Simulation summary

[HSE06 on r²SCAN geometries] amorphous indium zinc oxide with an atomic In:Zn ratio of 5:1, In atom (neighbours O at 2.01, 2.07, 2.08 and 2.13 Å; nearest metal In at 3.19 Å; 2.87 Å from the defect) at an O vacancy (charge +1; the missing O was bonded to 3 In and 1 Zn; nearest metals In at 1.7 Å, Zn at 2.4 Å, In at 2.7 Å, In at 2.9 Å and In at 2.9 Å) (remark: not checked against measurements; a learned potential made the glass; it may ionize in a larger cell; this method's Ga and In couplings were 30 to 70% too small in two measured radicals; the isotropic part lacks core polarization; this form is never the stable one in HSE06): ¹¹⁵In isotropic hyperfine coupling constant = 183 MHz, principal value of A(¹¹⁵In) with the smallest magnitude = 181 MHz, intermediate-magnitude principal value of the ¹¹⁵In hyperfine tensor = 182 MHz, principal hyperfine parameter A_ii of ¹¹⁵In (largest in magnitude) = 185 MHz
[HSE06 on r²SCAN geometries] am-InGaZnO₄, In atom (neighbours O at 2.04, 2.04, 2.12 and 2.13 Å; nearest metal Zn at 3.08 Å; 2.44 Å from the defect) at an O vacancy (charge +1; the missing O was bonded to 2 In, 1 Ga and 1 Zn; nearest metals Zn at 2.2 Å, In at 2.2 Å, In at 2.4 Å, Ga at 2.8 Å and Zn at 3.2 Å) (remark: not checked against measurements; a learned potential made the glass; it may ionize in a larger cell; this method's Ga and In couplings were 30 to 70% too small in two measured radicals; the isotropic part lacks core polarization; this form is never the stable one in HSE06): ¹¹⁵In isotropic hyperfine coupling constant = 326 MHz, principal value of A(¹¹⁵In) with the smallest magnitude = 314 MHz, intermediate-magnitude principal value of the ¹¹⁵In hyperfine tensor = 316 MHz, principal hyperfine parameter A_ii of ¹¹⁵In (largest in magnitude) = 348 MHz
[LAK on r²SCAN geometries] amorphous In-Ga-Zn oxide (In:Ga:Zn = 2:1:1), In atom (neighbours O at 2.06, 2.08, 2.15 and 2.15 Å; nearest metal Ga at 2.97 Å; 2.15 Å from the defect) at an O vacancy (charge +1; the missing O was bonded to 1 In, 2 Ga and 1 Zn; nearest metals Ga at 1.8 Å, Ga at 1.9 Å, In at 2.2 Å, Zn at 2.2 Å and In at 3.7 Å) (remark: not checked against measurements; a learned potential made the glass; the isotropic part lacks core polarization; this form is never the stable one in HSE06): ¹¹⁵In isotropic hyperfine coupling constant = 610 MHz, principal value of A(¹¹⁵In) with the smallest magnitude = 583 MHz, intermediate-magnitude principal value of the ¹¹⁵In hyperfine tensor = 584 MHz, principal hyperfine parameter A_ii of ¹¹⁵In (largest in magnitude) = 664 MHz
[LAK on r²SCAN geometries] amorphous In-Ga-Zn oxide (In:Ga:Zn = 2:1:2), In atom (neighbours O at 2.12, 2.16, 2.18, 2.19, 2.19 and 2.51 Å; nearest metal Zn at 2.99 Å; 3.95 Å from the defect) at an O vacancy holding one H (charge 0; as H on metal; the missing O was bonded to 2 In and 1 Ga; nearest metals Ga at 1.6 Å, In at 1.8 Å, In at 3.2 Å, Ga at 3.2 Å and Zn at 3.5 Å) (remark: not checked against measurements; a learned potential made the glass; the isotropic part lacks core polarization; this form is never the stable one in HSE06): ¹¹⁵In isotropic hyperfine coupling constant = -41.4 MHz, principal value of A(¹¹⁵In) with the smallest magnitude = -40.2 MHz, intermediate-magnitude principal value of the ¹¹⁵In hyperfine tensor = -41.0 MHz, principal hyperfine parameter A_ii of ¹¹⁵In (largest in magnitude) = -42.9 MHz
[LAK on r²SCAN geometries] amorphous indium zinc oxide with an atomic In:Zn ratio of 1:1, In atom (neighbours O at 2.12, 2.12, 2.21 and 2.24 Å; nearest metal In at 3.13 Å; 2.05 Å from the defect) at an O vacancy (charge +1; the missing O was bonded to 3 In; nearest metals In at 1.9 Å, In at 2.1 Å, In at 2.7 Å, Zn at 3.0 Å and Zn at 3.3 Å) (remark: not checked against measurements; a learned potential made the glass; the isotropic part lacks core polarization; this form is never the stable one in HSE06): ¹¹⁵In isotropic hyperfine coupling constant = 1221 MHz, principal value of A(¹¹⁵In) with the smallest magnitude = 1154 MHz, intermediate-magnitude principal value of the ¹¹⁵In hyperfine tensor = 1157 MHz, principal hyperfine parameter A_ii of ¹¹⁵In (largest in magnitude) = 1352 MHz
[LAK on r²SCAN geometries] amorphous indium gallium oxide with an atomic In:Ga ratio of 2:1, In atom (neighbours O at 2.11, 2.13, 2.13 and 2.19 Å; nearest metal In at 3.25 Å; 2.06 Å from the defect) with the most spin in its sphere at an O vacancy (charge +1; the missing O was bonded to 4 In; nearest metals In at 2.1 Å, In at 2.1 Å, In at 2.4 Å, In at 2.4 Å and Ga at 3.8 Å) (remark: not checked against measurements; a learned potential made the glass; it may ionize in a larger cell; the isotropic part lacks core polarization): ¹¹⁵In isotropic hyperfine coupling constant = 1714 MHz, principal value of A(¹¹⁵In) with the smallest magnitude = 1660 MHz, intermediate-magnitude principal value of the ¹¹⁵In hyperfine tensor = 1662 MHz, principal hyperfine parameter A_ii of ¹¹⁵In (largest in magnitude) = 1819 MHz
[DFT-r2SCAN] amorphous mixed oxide of indium, gallium and zinc in the atomic proportions 5:1:6, In atom (neighbours O at 2.07, 2.09, 2.11, 2.17 and 2.17 Å; nearest metal Zn at 3.08 Å; 2.55 Å from the defect) at interstitial H (charge 0; as H on metal; nearest metals Zn at 1.7 Å, Zn at 2.0 Å, Zn at 2.5 Å, In at 2.6 Å and Zn at 3.0 Å) (remark: a learned potential made the glass; the structure isn't a minimum in HSE06; this method's Ga and In couplings were 30 to 70% too small in two measured radicals; the isotropic part lacks core polarization; this form is never the stable one in HSE06): ¹¹⁵In isotropic hyperfine coupling constant = -47.9 MHz, principal value of A(¹¹⁵In) with the smallest magnitude = -46.7 MHz, intermediate-magnitude principal value of the ¹¹⁵In hyperfine tensor = -47.0 MHz, principal hyperfine parameter A_ii of ¹¹⁵In (largest in magnitude) = -49.9 MHz
[DFT-r2SCAN] amorphous In-Ga oxide (In:Ga = 1:5), In atom (neighbours O at 2.06, 2.09, 2.14, 2.19, 2.34 and 2.45 Å; nearest metal Ga at 3.17 Å; 5.13 Å from the defect) at an O vacancy (charge +1; the missing O was bonded to 3 Ga; nearest metals Ga at 1.7 Å, Ga at 1.9 Å, Ga at 2.2 Å, Ga at 3.4 Å and Ga at 3.5 Å) (remark: not checked against measurements; a learned potential made the glass; this method's Ga and In couplings were 30 to 70% too small in two measured radicals; the isotropic part lacks core polarization; this form is never the stable one in HSE06): ¹¹⁵In isotropic hyperfine coupling constant = 83.9 MHz, principal value of A(¹¹⁵In) with the smallest magnitude = 82.4 MHz, intermediate-magnitude principal value of the ¹¹⁵In hyperfine tensor = 82.5 MHz, principal hyperfine parameter A_ii of ¹¹⁵In (largest in magnitude) = 86.8 MHz